PET-OMAD-S (machine-learned potential) gives La3BiSe2 (P-3m1) (+1% biaxial strain in the (0001) plane) a total energy per atom referenced to zero strain of 1.010 meV per atom and a mean in-plane normal stress in the tension-positive convention of 0.477 GPa.

r²SCAN+D3(BJ) gives C9H10As2 (P2_1, no. 4) (remark: doubtful) an electron effective mass of 3.17 m_0.

SG4 predicts that Ga2Al3O8 (C2/m) (-1% uniaxial strain along [100]) has a density of states within about 0.4 eV of the Fermi energy of 0.386 states/eV per atom.

MACE-MPA-0 (machine-learned potential) gives La2TaN3O (Immm, no. 71) a bulk modulus B of 176 GPa.

HSE06 gives SrAgAl3Ga3 (P4mm, no. 99) (-1.5% biaxial strain in the (100) plane, other dimensions held) a theoretical electronic band gap of 0.0 eV.

r2SCAN predicts that Cs2SiF2Br2Cl2 (Fmmm) has a theoretical lowest direct band-gap energy E_dir of 4.281 eV.

r2SCAN predicts that alpha-cristobalite GeO2 (-1.6% uniaxial strain along [110]) has a hole eff. mass (directional harmonic avg.) of 2.645 m_0, a total energy per atom referenced to zero strain of 0.387 meV per atom and a σ (uniaxial, tension positive) of -0.521 GPa.

PBEsol predicts that CrS (P6_3/mmc, no. 194) (remark: not the ground state) has an isotropic aggregate V_S of 3.830 km s⁻¹ and a Debye temperature from elastic wave velocities of 528.9 K.